According to r2SCAN+rVV10, C8H8N2O2 (space group C2/c) (under 3 GPa pressure) (remark: doubtful) has a hole mass (harmonic mean over directions) of 2.729 m_e. At the rVV10 level, CCl3F3Ge (space group C2/m) shows a hole mass (harmonic mean over directions) of 2.680 m_e. According to PBEsol, Li2InScSSe3 (space group P1) (with the lattice vectors of Li2InAlSSe3) (remark: doubtful) has a hole mass (harmonic mean over directions) of 0.962 m_e. At the r2SCAN level, Fr2NiH4 (space group I4/mmm) (at 3 GPa) (remark: doubtful) shows a hole mass (harmonic mean over directions) of 6.236 m_e. According to BEEF-vdW, CB4Cl6O (space group R3m) (under 0.5 GPa pressure) (remark: doubtful) has a hole mass (harmonic mean over directions) of 4.104 m_e. According to LDA, hexagonal BaF2 (under 8 GPa pressure) has a hole mass (harmonic mean over directions) of 1.878 m_e. According to HSE06+D3, CO2 (space group P42/mnm) (under 0.5 GPa pressure) (remark: doubtful) has a hole mass (harmonic mean over directions) of 3.078 m_e. According to r2SCAN, Sr3Ca3HfO8 (space group C2/m) (uniaxial [001] strain of -1%) (remark: doubtful) has a hole mass (harmonic mean over directions) of 1.207 m_e. According to mBJ, SrMgSn2O6 (space group R3) (with the lattice vectors of MgCdSn2O6) (remark: doubtful) has a hole mass (harmonic mean over directions) of 3.453 m_e. According to r2SCAN+D3(BJ), C10H4Cl2N2S (space group P-1) (under 1.5 GPa pressure) (remark: doubtful) has a hole mass (harmonic mean over directions) of 1.280 m_e. At the TPSS level, zinc-blende BeS shows a hole mass (harmonic mean over directions) of 0.470 m_e. At the r2SCAN+D3(BJ) level, C4H9NO4Se (space group Pc) (at 4.5 GPa) shows a hole mass (harmonic mean over directions) of 1.344 m_e. At the PBEsol level, AlSr2NbO6 (space group P4/mmm) (remark: doubtful) shows a hole mass (harmonic mean over directions) of 1.219 m_e. According to rev-vdW-DF2, C4H9N (space group P21/c) (+2.25% shear strain between [100] and [010]) (remark: doubtful: the cell may not be fully relaxed) has a hole mass (harmonic mean over directions) of 3.360 m_e. At the PBEsol level, NaAgMnTe2 (space group Cm) (under 1 GPa pressure) shows a hole mass (harmonic mean over directions) of 0.311 m_e and a largest spin moment on one atom of 4.042 μB. At the PBEsol level, CdZn4Se3Te2 (space group Cm) (+0.8% biaxial strain in the (001) plane) (remark: doubtful) shows a hole mass (harmonic mean over directions) of 0.188 m_e.